Computed values

Formula & Space group & Case & Theory & Remark & Result \\
\hline
alpha-quartz silica & P3$_{2}$21 & B-Ga pair (B$_{Si}$–Ga$_{Si}$), charge -1, C1 symmetry, local vibrational mode: the only one, in a phonon gap & HSE06 at r²SCAN's lattice & its lab check passed, but had no case like this; may lie within the host's longitudinal optical band & harmonic wavenumber 934 cm^-1 \\
GaN (gallium nitride) & - & Ga-site Si (Si$_{Ga}$), charge +1, C3v symmetry, local vibrational mode: the 3rd highest of 5, mainly a stretch of N-Si & HSE06 at r²SCAN's lattice & may lie within the host's longitudinal optical band & harmonic wavenumber 767 cm^-1 \\
hydroxyl-covered (0001) face of alpha-Al$_{2}$O$_{3}$ with 15.3 bridged OH groups/nm² & - & band of the symmetric C-H stretch of CH3 bonded to Si (3 modes per cell) at the reacting site after the step O-H* + SiMe3Cl → O-SiMe3* + HCl, in-plane cell area of 1.4 nm² & PBEsol & such values missed their lab check in r2SCAN+rVV10; the product may have lower forms & ω$_{harm}$ (intensity-weighted mean) 2938 cm^-1 \\
2×1-reconstructed (100) face of germanium with each row consisting of identically oriented OH–Ge–Ge–H dimers & - & band of the antisymmetric C-H stretch of CH3 bonded to N (the 3rd highest in wavenumber of 3 such; 4 modes per cell) at the reacting site after the step O-H* + Hf(NEtMe)4 → O-Hf(NEtMe)3* + HNEtMe, in-plane cell area of 1.3 nm² & rev-vdW-DF2 & the product may have lower forms & ω$_{harm}$ (intensity-weighted mean) 2908 cm^-1 \\
adsorbate-free β-Si$_{3}$N$_{4}$(0001) surface & - & band of the C-H stretch of CH3 bonded to C (the 3rd highest in wavenumber of 3 such; one mode per cell) at the reacting site after the step Hf(NEtMe)4 → Hf(NEtMe)3* + NEtMe*, in-plane cell area of 1.5 nm² & PBEsol & such values missed their lab check in r2SCAN+rVV10; the product may have lower forms & harmonic wavenumber 2796 cm^-1 \\
monoclinic HfO2 & P21/c & interstitial F next to interstitial H, charge 0, C1 symmetry, local vibrational mode: the highest of 2, mainly a stretch of O-H & RPBE at r²SCAN's lattice & - & harmonic wavenumber 3520 cm^-1 \\
bare AlN(10-10) & - & gain peak (mostly the antisymmetric C-H stretch of CH3 bonded to N; the lower in wavenumber of 2 such) in the infrared difference spectrum (after less before, reacting groups only, field normal to the surface, 20 cm-1 line width) of the step SiMe3(NMe2) → SiMe3* + NMe2*, in-plane cell area of 0.9 nm² & r²SCAN+rVV10 & the product may have lower forms & harmonic wavenumber 2947 cm^-1 \\
H-covered Si(001)-2×1 & - & band of the wag of SiH2 bonded to two Si (2 modes per cell) at the reacting site before the step H* + H* → H2(g) (with both atoms from the first of two neighbouring top atoms that aren't dimerised (SiH-H and SiH-H); each site atom also has an outer H), 2.4 nm² cell & PBEsol & - & ω$_{harm}$ (intensity-weighted mean) 622 cm^-1 \\
rhombohedral lanthanum aluminate & R-3c & Mg-N pair (Mg$_{Al}$–N$_{O}$), charge +3, C1 symmetry, local vibrational mode: the 2nd highest of 2 found about its light atoms, mainly a stretch of O-N & r2SCAN & its lab check passed, but had no case like this; the defect has a further local mode, which wasn't calculated & harmonic wavenumber 966 cm^-1; harmonic wavenumber after ¹⁴N → ¹⁵N isotopic substitution at the defect N atom 947 cm^-1; harmonic LVM frequency with one ¹⁶O located 1.37 Å from the defect N replaced by ¹⁸O 949 cm^-1 \\
gaseous PF2 & - & name: phosphorus difluoride & ωB97X-D3(BJ) & - & vibrational wavenumber in the harmonic approximation (mode 1 out of 3, lowest first) 362 cm^-1; vibrational wavenumber in the harmonic approximation (mode 2 out of 3, lowest first) 857 cm^-1; vibrational wavenumber in the harmonic approximation (mode 3 out of 3, lowest first) 876 cm^-1 \\
bixbyite indium oxide & Ia-3 & Zn-H pair (Zn$_{In}$–H$_{i}$), charge 0, C1 symmetry, local vibrational mode: the highest of 3, mainly a stretch of O-H & RPBE at r²SCAN's lattice & rough, as the stretch pulls hard on its neighbours & harmonic wavenumber 2713 cm^-1 \\
gaseous GeHBr2⁻ & - & singlet, anion of: dibromogermyl radical & ωB97X-D3(BJ) & - & vibrational wavenumber in the harmonic approximation (mode 1 out of 6, lowest first) 80 cm^-1; vibrational wavenumber in the harmonic approximation (mode 2 out of 6, lowest first) 222 cm^-1; vibrational wavenumber in the harmonic approximation (mode 3 out of 6, lowest first) 238 cm^-1; vibrational wavenumber in the harmonic approximation (mode 4 out of 6, lowest first) 651 cm^-1; vibrational wavenumber in the harmonic approximation (mode 5 out of 6, lowest first) 674 cm^-1; vibrational wavenumber in the harmonic approximation (mode 6 out of 6, lowest first) 1867 cm^-1 \\